Task: estimate the r2SCAN result for Ba1 F3 Rb1 (R3c) (remark: doubtful).
Answer: hole mass (harmonic mean over directions) 2.938 m_e

Task: estimate the PBEsol result for hexagonal diamond tin (remark: without LO-TO splitting).
Answer: highest zone-center phonon 190 cm⁻¹
Measurements on Sn (β-Sn, I41/amd) find a highest zone-centre phonon of 126.6 cm⁻¹ (Γ5 mode, zero-pressure value of fit to pressure data, Raman spectroscopy).

Task: estimate the r2SCAN result for Ba1 Pb3 S4 (Cmmm) ([010] axis strained uniaxially by +1.6%).
Answer: energy relative to the unstrained cell 2.571 meV/atom and uniaxial stress, positive in tension 1.766 GPa

Task: estimate the GAM result for Al3 Co1 Sc3 Sn2 (P-62m).
Answer: volume 18.6 Å³ per atom

Task: estimate the rVV10 result for SbN9 (R-3) (at 8 GPa).
Answer: lowest optical phonon at the zone centre (negative if imaginary) 81.25 cm⁻¹

Q: What does vdW-DF2 give for Ag2 Cu1 Ta1 Te4 (P-42m) (P = 6 GPa)?
A: The volume is 28.3 Å³ per atom.

Q: What does MACE-MPA-0 (machine-learned potential) give for K2 Mg1 Na2 P4 Zn3 (Fmm2) ([100] axis strained uniaxially by +3%)?
A: The lowest optical phonon at the zone centre (negative if imaginary) is 81.41 cm⁻¹.

Q: What does LDA (VWN) give for Fe1 Mg1 N1 Ni2 (P4/mmm)?
A: The density of states within about 0.2 eV of the Fermi level is 0.982 states/eV per atom, the spin polarisation near the Fermi level is -4.73 % and the largest spin moment on one atom is 1.433 μB.

Task: estimate the PBEsol result for Ga2Al4P3Bi3 (P-4m2).
Answer: bulk modulus 59 GPa

Q: What does PET-MAD-S 1.6 (machine-learned potential) give for Y1 Zn4 Zr1 (F-43m)?
A: The lowest optical phonon at the zone centre (negative if imaginary) is 110.7 cm⁻¹.

Task: estimate the PET-MAD-S 1.6+D3(BJ) (machine-learned potential) result for FrScSe2 (R-3m).
Answer: volume 29.8 Å³ per atom

Q: What does PBEsol give for Bi1 Ga1 Mg2 O6 (R3) (-4.5% biaxial strain in (10-10), no Poisson relaxation)?
A: The static dielectric constant is 11.8.